Compound  Symmetry  Case  Theory  Remark  Result
diamond cubic Si  Fd-3m  interstitial Ti, charge +1, 3 unpaired electrons  HSE06 hybrid DFT  -  diagonal element of the isotropic on-site force-constant matrix of Ti 12.3 eV/Å²
the gas-phase dissociation Me-amd⁺ (rearranged) → CH3NCNCH3⁺ + CH3  -  parent molecule: the neutral radical of the N,N'-dimethylacetamidinato ligand  ωB97M-V//ωB97X-D3(BJ)  not checked against measurements  dissociation energy at 0 K 1.63 eV
the first transition state in the aqueous cleavage of the Si-N bond of Si(NH2)(OH)2-N(SiH3)2 (a cluster model of silicon nitride) by HF  -  3 further explicit waters, etchant at 1 mol/L, associative path; at this point: Si-F forms  B3LYP-D4/C-PCM  -  Si-N bond distance (bond to the leaving group) 1.746 Å; magnitude of the imaginary vibrational frequency 154 cm-1; r(Si–F, forming) 2.259 Å; angle between the incoming and leaving groups at the reaction center 174 °
hydroxylated α-Al2O3(0001), with 15.3 bridging OH per nm²  -  Ga atom (bonded to 3 Cl, and to O of the surface) of intact adsorbed GaCl3, coverage 0.73 per nm²  r2SCAN ΔSCF on r2SCAN+rVV10 geometries  its lab check passed, but had no case like this; its calibration, in a metal, may not carry over  EB(Ga 2p3/2) (adsorbate-free surface E_vac = 0, calibrated to one experimental line) 1123.21 eV
Zr3Al  Pm-3m  -  r2SCAN meta-GGA  not checked against measurements  λ 0.449; transport electron-phonon coupling constant λtr 0.445; Allen-Dynes logarithmic average phonon frequency 16.6 meV
non-crystalline In–Ga–Zn oxide with [In]:[Ga]:[Zn] = 4:2:3  -  In atom (with a share of the trapped electrons; neighbours O at 2.13, 2.18, 2.19 and 2.32 Å; nearest metal In at 2.72 Å; 3.2 Å from the defect) at interstitial H (charge -1; as a hydroxyl; nearest metals Zn at 2.4 Å, Ga at 2.5 Å, Zn at 3.0 Å, In at 3.2 Å and Ga at 3.3 Å)  HSE06 on r2SCAN geometries  such values missed their lab check, which had only other elements; a learned potential made the glass; it may ionize in a larger cell; metals trap two of the electrons, and in HSE06 such forms are almost never as stable as charge +1; includes a lasting rearrangement of the glass  ¹¹⁵In quadrupolar coupling constant C_Q 369 MHz; EFG asymmetry parameter η 0.83
amorphous InGaZnO4 of low density (5.24 g/cm³)  -  O atom (bonded to 2 In and 1 Zn; 2.28 Å from the defect) at interstitial H (charge +1; as a hydroxyl; nearest metals In at 2.6 Å, In at 2.7 Å, In at 2.7 Å, Zn at 2.7 Å and Zn at 3.6 Å)  LAK on r2SCAN geometries  such values missed their lab check; a learned potential made the glass  ¹⁷O quadrupole coupling constant (C_Q) 2.91 MHz
SiC  F-43m  As on Si's site at the antiphase boundary on (110), after sliding sideways from the ideal structure, charge +1  PBEsol on r2SCAN geometries  not checked against measurements  segregation energy at the site closest to the fault plane (negative = bound) -0.915 eV